Simulation summary

Co(CO)3(NO) adsorbed on Ru(0001), with a quarter layer of O in hcp hollows (2×2) (coverage 0.99 per nm², intact) was studied in r²SCAN+rVV10, where its Q_Bader(adsorbate), net equals -1.37 e and its change in work function on adsorption (ΔΦ) equals 0.08 eV. bis(1-dimethylamino-2-methyl-2-propoxo)tin adsorbed on α-cristobalite SiO2(101) with 4.9 single silanols per nm² (coverage 0.61 per nm², intact) was studied in r²SCAN+rVV10 (remark: partly dissociated, with a bond stretched by over 18%), where its Q_Bader(adsorbate), net equals 0.20 e and its adsorbate-induced shift of the vacuum level equals -1.00 eV.